Simulation summary

compound	case	method	remark	segregation energy from a substitutional site in bulk CuAl2 (negative if bound) [eV]
Mg substituting for Al at the (211) twin boundary in θ-CuAl2	substituting on the most open Al site, one solute atom per 0.74 nm²	r2SCAN	not checked against measurements	-0.12